According to LDA, SrMg2Bi2 [P-3m1] has a formation energy of -0.67 eV per atom.
According to SCAN, HfTa3C2N2 [P3m1] (remark: doubtful: it includes the strain energy of another functional's geometry) has a formation energy of -0.73 eV per atom.
At the MACE-MPA-0 (machine-learned potential) level, PbSnNb2O6 [P4/mmm] shows a formation energy of -2.02 eV per atom.
According to PET-OMat-S (machine-learned potential), La2FeNiGa4 [Amm2] has a formation energy of -0.51 eV per atom.
At the PET-OMAD-S (machine-learned potential) level, W3Al [Pm-3n] shows a formation energy of -0.03 eV per atom.
According to PET-OMat-S (machine-learned potential), Ga2BAsSb2 [Imm2] has a formation energy of 0.10 eV per atom.
At the optB88-vdW level, Mo2Re2S7Se [P3m1] (remark: doubtful: it includes the strain energy of another functional's geometry) shows a formation energy of -0.68 eV per atom.
At the GGA-PBEsol level, Mn3PtAu2Sb3 [P3m1] shows a formation energy of -0.04 eV per atom.